Simulation summary

crystal  space group  case  theory  remark  valence band maximum below the vacuum level [eV]
HfSSe  No. 156  two-dimensional crystal, 5 ML  PBE+D3(BJ)  -  5.70
K4NaCl5  I4/m  (001) surface, 12.3 Å film  PBE+D3  -  6.25
(11-20) hexagonal-diamond Ge surface  -  H-passivated thin film, t = 6.0 Å  DFT (PBEsol)  -  4.95
(001) beta-SnTe surface  -  6.3 Å thin film  DFT (PBE)  -  3.79
MgGeSi2O6  No. 146  two-dimensional crystal, 1 monolayer  MS2  doubtful  4.50
MgGeP2  Pna21  (010) surface, 4.1 Å film  PBE+D3(BJ)  -  5.58
(001) GeSiO4 surface  No. 14  4.7 Å thin film  HSE06@PBE  -  9.59
chalcopyrite LiInTe2  I-42d  (110) surface, 9.2 Å film  HSE06@PBE  -  6.08